DFT results

With r2SCAN, we obtain for monoclinic Mg-Rh-Au compound Mg4RhAu (C2/m, monoclinic) a minimum magnesium–rhodium bond distance d_min of 2.69 Å and a minimum magnesium–gold bond distance d_min of 2.78 Å.
Calculations on monoclinic radium gadolinium fluoride RaGd2F8 (C2/m, monoclinic) with r2SCAN shifted to the HSE06 gap yield an E_onset (direct absorption, α = 1/μm) of 9.19 eV, a calculated energy difference ΔE (absorption onset minus band gap) of 0.18 eV, an E_onset (direct absorption, α = 10/μm) of 9.58 eV, an α at 589 nm (direct transitions only) of 0.00 per μm and a maximum theoretical PV efficiency for a 0.5-micrometer-thick absorber (direct absorption only) of 0.0 %.
Calculations on orthorhombic potassium barium protactinium oxide KBa2PaO5 (Immm, orthorhombic) with r2SCAN yield an average K Bader charge of 0.87 e, an average Ba Bader charge of 1.53 e, an average Pa Bader charge of 2.87 e and an average O Bader charge of -1.36 e.
Calculations on SrAg2InGe (Imm2) with r2SCAN yield an avg. Bader vol. (Sr) of 20.0 Å^3, an avg. Bader vol. (Ag) of 24.1 Å^3, an avg. Bader vol. (In) of 23.7 Å^3 and an avg. Bader vol. (Ge) of 25.1 Å^3.